| formula | symmetry | case | method | remark | highest zone-center phonon [cm-1] |
|---|---|---|---|---|---|
| TiSiC2 | R3m | -1% biaxial strain in the (0001) plane | DFT-PBEsol | without LO-TO splitting | 760 |
| niobium iron antimonide half-Heusler | - | - | DFT-PBEsol | without LO-TO splitting | 271 |